When TlMn2Br6 (P-31m) is calculated with r²SCAN+U+rVV10, the nearest-neighbour Mn–Br distance is 2.60 Å and the nearest-neighbour Tl–Br distance is 2.84 Å. When Sr<sub>4</sub>MgTi<sub>3</sub>O<sub>12</sub> (Im-3m) is calculated with DFT-r2SCAN, the atomic volume is 12.2 Å³ per atom. We ran DFT-r2SCAN on Y2Sc (I4/mmm) and found that its mean atoms-in-molecules (AIM) basin volume for Y is 28.4 Å³ and its mean atoms-in-molecules (AIM) basin volume for Sc is 34.0 Å³. When Cs<sub>6</sub>VCl<sub>8</sub> (Fm-3m) is calculated with r²SCAN+U+rVV10, the local magnetic moment on V is 2.56 μB. When K<sub>3</sub>La<sub>3</sub>PaS<sub>8</sub> (R-3m) is calculated with DFT-HSE06, the calculated band gap is 1.80 eV. We ran DFT-r2SCAN on CaLaPd<sub>4</sub>Si<sub>4</sub> (P4/mmm) and found that its atomic volume is 17.9 Å³ per atom. We ran DFT-r2SCAN on Os<sub>2</sub>Si<sub>3</sub> (osmium sesquisilicide) (Pbcn) and found that its energy separation ΔE to the next valence band is 0.05 eV. When MgIn<sub>4</sub>GeSe<sub>8</sub> (R3m) is calculated with r²SCAN+rVV10, the ⟨q<sub>Bader</sub>⟩(Mg) is 1.65 e, the ⟨q<sub>Bader</sub>⟩(In) is 1.24 e, the ⟨q<sub>Bader</sub>⟩(Ge) is 0.80 e and the ⟨q<sub>Bader</sub>⟩(Se) is -0.93 e.